Simulation summary

N(CH3)2/Al3Ta(110) (Al-terminated) | RPBE//rev-vdW-DF2 (remark: the same calculation in rev-vdW-DF2 missed its lab check) | formation energy E_f with respect to gaseous CH4, NH3 and H2 1.62 eV
OH-terminated disordered RuO2 layer on Ru(0001) at 3.8 OH/nm², modelling native ruthenium oxide, tricarbonyl(trimethylenemethane)ruthenium adsorbed on a full inhibitor layer of aniline (bound by aniline + OH* → C6H6N* + H2O; 3.8 per nm²), supercell area of 1.57 nm² | rev-vdW-DF2//r2SCAN+rVV10 (remark: not checked against measurements; its electronic state is in doubt; one patch of a glass that a learned potential made) | E_ads of the molecule (negative = bound) -0.40 eV
a-InGaZnO (In:Ga:Zn = 1:3:6), O atom (neighbours Ga at 1.93 Å (which has 4 O), Zn at 2.00 Å (4 O), Zn at 2.00 Å (4 O), In at 2.51 Å (5 O); 2.87 Å from the defect) at an O vacancy (charge +2; the missing O was bonded to 1 In and 2 Zn; nearest metals In at 2.3 Å, Zn at 2.6 Å, Zn at 2.9 Å, Zn at 2.9 Å and Zn at 3.1 Å) | r²SCAN (remark: not checked against measurements; a learned potential made the glass; without the cell's charged background, about 0.2 eV higher per unit of positive charge; with the core hole its sign may differ) | O 1s binding energy shift in the initial-state approximation, relative to the O mean in the pristine film 0.65 eV | initial-state ΔBE(O 1s) vs. the same atom without the defect 0.49 eV
ionizing electron–NiI(NH2) collision in the gas phase that yields the NiI cation, a neutral NH2 fragment and 2 free electrons | PBE0-D3(BJ)//ωB97X-D3(BJ) (remark: not checked against measurements; a ground state's spin is unsure) | thermodynamic threshold (T = 0 K) 11.34 eV
bare Mo(110) surface, reaction [C5H13O2Si]* + Mo(CO)6 → [C5H13O2Si]Mo(CO)5* + CO at a full inhibitor layer of trimethoxy(propyl)silane (bound by Si(nPr)(OMe)3 → SiC5H13O2* + CH2O* + ½ H2; 2.0 per nm²), in-plane cell area 1.54 nm², pressure of the gas 10 Pa | transition-state theory on r2SCAN+rVV10 (remark: not checked against measurements; from a constrained structure, not a true saddle; the top may be a constrained point on the way into the layer; with estimated vibrations) | Arrhenius activation energy of the surface reaction starting from the adsorbed state at 250 °C 0.70 eV | log₁₀ of the Arrhenius prefactor for the surface reaction starting from the adsorbed state, in s⁻¹, at 250 °C 10.8 | log10(k/s⁻¹) from the adsorbed state at 250 °C 4.0 | log10 of the reverse rate constant in s⁻¹ at 250 °C -0.2 | log10 of the reactive sticking probability at 250 °C -8.3
zircon (ZrSiO4), Y substituting for Si (YSi) | r²SCAN (remark: this charge state isn't settled) | nearest-neighbor Y-O distance (charge state -1) 2.03 Å | displacement of Y from the lattice site in charge state -1 0.65 Å
Si at an Ta site in a-Ta4N5, mean of the per-site values | r²SCAN (remark: not checked against measurements; a learned potential made the glass) | site-substitution energy against elemental bulk Si and Ta 1.14 eV
beta-Ga2O3 [C2/m], Ta on Ga's site, on the 4i site with 6 O neighbours at a mean 2.00 Å, with the pure elements as reservoirs | r2SCAN with HSE06 band edges (remark: a lower state may be missing; not checked against measurements) | formation energy with the Fermi level at midgap -3.75 eV | defect charge state q (E_F at midgap) 2 e
isolated neutral Na–Pd atom pair, lowest electronic state found, head-on collision, vs. center-of-mass energy | scalar-relativistic CCSD(T) (remark: not checked against measurements) | minimum interatomic separation R_min in a collision at 1 eV 1.871 Å | minimum interatomic separation R_min in a collision at 3 eV 1.706 Å | minimum interatomic separation R_min in a collision at 10 eV 1.462 Å | minimum interatomic separation R_min in a collision at 30 eV 1.227 Å | minimum interatomic separation R_min in a collision at 100 eV 0.961 Å | minimum interatomic separation R_min in a collision at 1000 eV 0.4981 Å
monoclinic hafnium oxide, Al substituting for Hf (AlHf), +1 charge state, excluding phonon scattering by free carriers, isotropic average | r2SCAN + T-matrix and Boltzmann transport (remark: this method missed its lab check on dopants that give free carriers; the defect's scattering is probably a little low; the host's anharmonic force constants fit less well than usual) | defect concentration at which κ_latt(300 K) is 10% below its defect-free value 2.1e+19 cm⁻³ | defect concentration at which κ_latt(300 K) is 50% below its defect-free value 3.3e+20 cm⁻³
the gas-phase ion-pair formation e⁻ + Mn(OAc) → Mn⁺ + OAc⁻ + e⁻ | r2SCAN-D4//ωB97X-D3(BJ) (remark: not checked against measurements) | thermodynamic threshold (T = 0 K) 8.01 eV
aqueous acid–base equilibrium [CrCl3(H2O)3] ⇌ H⁺ + [CrCl3(OH)(H2O)2]⁻ | PBE0-D3(BJ)/SMD//B3LYP-D4 with 12 explicit outer waters (remark: the same calculation in ωB97M-V/SMD missed its lab check; the method's mean absolute error on like measurements is 2.2 log units) | pK_a at 25 °C 6.7
bare Cu(111) surface, RuO4 adsorbed on a full inhibitor layer of CF3COOH (bound by CF3COOH → C2O2F3* + ½ H2; 6.1 per nm²), supercell area of 1.48 nm² | r2SCAN+rVV10 (remark: it binds more strongly between the inhibitors) | nearest-neighbor distance from the molecule's Ru to inhibitor F 3.17 Å | z(Ru, precursor) − z(top heavy atom, undisturbed layer) 2.9 Å | net Bader charge of the adsorbed molecule 0.00 e
wurtzite gallium nitride [P63mc, no. 186], Al–vacancy defect pair (AlGa–VGa), charge 0, spin 3/2, about Cs symmetry, nucleus: Ga with 4 N at 1.93 to 1.95 Å, 1.93 Å from the atom with the most spin, mean of 2 alike | DD-PBE0 on HSE06 geometries (remark: the isotropic part lacks core polarization) | isotropic hf interaction constant a of ⁶⁹Ga -28.7 MHz | ⁶⁹Ga anisotropic hyperfine parameter b (A∥ = a + 2b) 1.02 MHz
Ru in place of one Si atom 4.2 Å below the Ru/Si-terminated CsCl-type RuSi(110) surface | r2SCAN+rVV10 on rescaled rev-vdW-DF2 geometries (remark: the same calculation in rev-vdW-DF2 missed its lab check on pure metals) | E_sub (Ru replacing Si, solid Ru and Si as references) 3.09 eV
carbon (C) [Fd-3m, no. 227], pure shear stress on the (111) plane in the [1-10] direction | r²SCAN | volumetric strain at a shear strain of 21% 1.3 % | volumetric strain at a shear strain of 24.5% 1.8 % | volumetric strain at a shear strain of 28% 2.2 % | volumetric strain at a shear strain of 29% 2.4 % | volumetric strain at a shear strain of 29.8% 2.5 % | volumetric strain at a shear strain of 30.6% 2.8 %
unsupported (10-10) slab of corundum-type α-Al2O3 (space group R-3c) containing 12 cation layers, orientation given for a 4.8 × 4.8 × 13.0 Å bulk cell, each surface with 3 NH in place of 3 O per 62 Å² | PBEsol on r2SCAN+rVV10 geometries (remark: not checked against measurements; sensitive to the arrangement of H) | magnitude of the vacuum-level offset between the two faces 0.00 eV
amorphous In-Ga-Zn oxide (In:Ga:Zn = 4:2:3), O atom (bonded to 1 Ga and 3 Zn; 3.22 Å from the defect) at an O vacancy (charge 0; the missing O was bonded to 1 In, 1 Ga and 1 Zn; nearest metals Ga at 1.5 Å, Zn at 1.6 Å, In at 2.1 Å, In at 3.2 Å and In at 3.4 Å) | HSE06 on r2SCAN geometries (remark: such values missed their lab check; a learned potential made the glass; the sign means little, as η is near 1) | ¹⁷O quadrupole coupling constant (C_Q) 3.30 MHz
α-quartz germanium dioxide, H–H defect pair (H_i–H_i), lowest-energy structure taken separately for each charge | r²SCAN (remark: not checked against measurements) | relaxation volume in charge state 0 17.3 Å^3 | biaxial strain coefficient of the formation energy, (001) plane, tensile strain positive, charge state q = 0 -75 meV/% | minimum ∂E_form/∂ε over orientations, uniaxial tension along [100] with lateral relaxation, charge state 0 -32 meV/% | strain derivative of the defect formation energy for uniaxial stress along [100] (tensile strain positive), charge state 0, maximum over defect orientations -12 meV/%
indium gallium oxide (amorphous, 1 In per 1 Ga), O atom (neighbours Ga at 1.86 Å (which has 3 O), Ga at 1.94 Å (5 O), In at 2.07 Å (7 O); 3.32 Å from the defect) at an O vacancy (charge 0; the missing O was bonded to 1 In and 2 Ga; nearest metals Ga at 1.6 Å, In at 1.6 Å, Ga at 2.7 Å, Ga at 3.0 Å and In at 3.2 Å), broadening of 1 eV, energy axis shifted so the ZnO peak matches experiment | r2SCAN with a full core hole (remark: not checked against measurements; a learned potential made the glass) | cross section at the 1st of 3 maxima in the O K-edge NEXAFS spectrum 0.74 Mb | cross section at the 2nd of 3 maxima in the O K-edge NEXAFS 0.76 Mb | O K-edge absorption cross section at the 3rd of 3 peaks 0.99 Mb
In2O3:Si (Ia-3, 6.25% of In sites, [Si] = 1.9×10²¹ cm⁻³), neutral impurity under periodic boundary conditions, site surrounded by 6 O, site-symmetry group -3, cell held at the undoped r2SCAN lattice, without spin-orbit coupling | HSE06 on r2SCAN geometries (remark: not checked against measurements; another form is close in energy, and other methods may prefer it) | E_F − E_C (rigid-band approximation, undoped host at the same electron concentration) 1.708 eV | Fermi-level DOS of the undoped crystal in the rigid-band approximation (RBA) at the same electron density n 2.3e+21 per eV per cm³
five-coordinate site of α-AlF3(01-12), reaction Al* + 3 F* + SiI4(g) → Al vacancy + AlF2I(g) + SiFI3(g) at a top Al atom (originally bonded to 5 F), cell area 1.92 nm² | r2SCAN+rVV10 (remark: this method missed its lab check on which materials etch) | energy change of the overall reaction per etched atom 5.44 eV
perovskite KTaO3, (001) film at -2% biaxial strain, space group P4mm, pseudocubic axes a ≤ b | GGA-PBEsol (remark: the same calculation in PBEsol on the r2SCAN+rVV10 structure missed its lab check) | ε_∞ along a 5.28 | high-frequency dielectric constant along b 5.28 | high-frequency dielectric constant along c 4.86
aqueous conversion of [BiCl3(H2O)3] (octahedral, singlet) to [BiCl3(H2O)2] (square pyramidal, singlet), H₂O(l) used to balance the equation | r2SCAN-D4/SMD//B3LYP-D4 with no outer waters (remark: not checked against measurements) | change in standard Gibbs free energy at 25 °C -7.7 kJ/mol
cyclic CH2CH2CH2CH2CH adsorbed on the Si-terminated (10-11) surface of hexagonal MoSi2 | rev-vdW-DF2 | q_Bader(ads) -0.60 e | work function change upon adsorption at one adsorbate per 1.07 nm² -0.53 eV | highest harmonic wavenumber of the adsorbate 2999 1/cm
gas-phase dissociative electron attachment e⁻ + EtPO3H2 → PO(OH)2⁻ + C2H5, parent molecule: ethylphosphonic acid | r2SCAN-D4//ωB97X-D3(BJ) (remark: not checked against measurements) | thermodynamic threshold (T = 0 K) 1.37 eV
HCl adsorbed at the Si-terminated (011) face of MnP-structured RhSi, with axes b < a < c | optB88-vdW//rev-vdW-DF2 (remark: the same calculation in rev-vdW-DF2 missed its lab check) | binding energy to the surface (negative if bound) -0.37 eV
amorphous phosphosilicate with a 1:8 phosphorus-to-silicon atom ratio (represented by Si32P4O74), one CH4 molecule, closest guest–host pair H···O at 2.44 Å, in one cell's bottleneck centred 2.82 Å from the nearest atom of the glass without the guest | rev-vdW-DF2 on r2SCAN+rVV10 geometries (remark: not checked against measurements; the glass is a bond-switching model; bonds of the glass change; the gas only turns or shifts at the saddle; counted from a lower form of the glass; one of the path's saddles is unconfirmed, so the barrier may be too low) | permeation activation energy E_P (maximum along the most favorable pathway through the glass, measured from the free gas) 1.22 eV | migration energy E_m (deepest site to the peak of the lowest-barrier path across the glass) 1.48 eV
one Cd atom on free-standing graphene with a single C vacancy whose 3 rim atoms are replaced by N | RPBE on r2SCAN+rVV10 geometries (remark: the same calculation in r2SCAN+rVV10 missed its lab check) | adsorption energy at the most stable site, relative to the isolated atom (positive = bound) 0.28 eV | E_TS − E_free atom for penetration through the sheet 4.63 eV | energy change from an adatom on the pristine sheet to the most stable site -0.39 eV | energy difference between the penetration transition state and an adatom on the pristine sheet, positive if the transition state is higher 4.51 eV
a-InGaZnO (In:Ga:Zn = 3:1:2), O atom (bonded to 1 In, 2 Ga and 1 Zn at 2.01 to 2.15 Å), pristine, quenched model 3 | HSE06 on r2SCAN geometries (remark: such values missed their lab check; a learned potential made the glass) | ¹⁷O quadrupole coupling constant (C_Q) -2.90 MHz
Br adsorbed on clean Al(111), coverage 7.3 nm⁻², reaction Br(g) → Br(surface), cell area 0.83 nm² | rev-vdW-DF2//r2SCAN+rVV10 (remark: r2SCAN+rVV10 missed its lab check; a rebuilt layer, which a real surface needn't reach) | coverage-averaged reaction energy, 0 → this coverage -3.02 eV
gas-phase reaction Rh(EtCp)(cod) → RhH(cod) + cyclo[C(CHCH3)CHCHCHCH], cod: 1,5-cyclooctadiene | CCSD(T)//PBE0-D3(BJ) (remark: the same calculation in ωB97M-V missed its lab check on main-group barriers) | ΔH‡(298 K), single step 334.5 kJ/mol